According to DFT-r2SCAN, NbWMoSe6 (Cm) has a computed electronic band gap of 0.0 eV.

At the DFT-HSE06 level, Hg2Zn2S3Te (P4mm) shows a computed electronic band gap of 0.0 eV.

At the AM05 level, InNi8CuSn2 (P3m1) (on the lattice of PdNi8CuSn2) shows a computed electronic band gap of 0.0 eV.

According to DFT-HSE06, ZnSnCl6 (P-3) has a computed electronic band gap of 2.5 eV.

At the DFT-HSE06 level, Ti2RuNiBi2 (I-42d) shows a computed electronic band gap of 0.7 eV.

At the DFT-r2SCAN level, LuAlTa2O8 (P2) shows a computed electronic band gap of 4.1 eV.

At the DFT-r2SCAN level, Na6CrFeSi2C2O14 (Pm) (+0.75% shear strain between [010] and [100]) (remark: not the ground state) shows a computed electronic band gap of 1.4 eV.

According to DFT-HSE06, InAlPSb (P3m1) has a computed electronic band gap of 0.8 eV.